| crystal | case | theory | remark | min. Ta-Ta bond distance [Å] | longest Ta–Ta bond length [Å] | surface–adsorbate Ta–C bond length [Å] |
|---|---|---|---|---|---|---|
| uncovered (110) face of tantalum | surface Ta atom (bonded to 10 Ta, and to 2 C of the adsorbate; level with the adsorbate-free surface's top heavy atom) beside reacted C2H4 (split into C2H2 (on Ta) and 2 × H (on Ta)), at a coverage of 0.81/nm² | r2SCAN+rVV10 | other products may be lower | 2.78 | 3.37 | 2.27 |